alpha-quartz silica (P3221), B substituting for Si next to B substituting for Si (B_Si–B_Si), charge -1, C1 symmetry
functional: r2SCAN meta-GGA
mean distance from B to 3 O neighbours (for the defect's B with the shorter distance to its nearest O): 1.441 Å
mean distance from B to 3 O neighbours (for the defect's B with the longer distance to its nearest O): 1.445 Å
net spin moment: 1 μB